Compound; Space group; Method; Remark; Result
BiAl(BO3)2; P-31c; r²SCAN; -; mean atomic volume 10.2 Å³/atom
Bi₂MgO₆ (magnesium bismuthate); Pbcn; r²SCAN; -; mean atomic volume 12.5 Å³/atom
ScTi₂Ru₄Bi (110); I4/mmm; RPBE; on the TiRu side of (110), nearest to Ru; E_a(N₂(g) dissociative adsorption, RPBE) 0.08 eV
Ti₁₇S₂₀; R3m; r²SCAN; -; "density 4.08 g/cm3; energy relative to competing phases 45 meV/atom; atomisation energy per atom 5.36 eV atom⁻¹; total DOS at the Fermi energy 0.42 per eV per atom"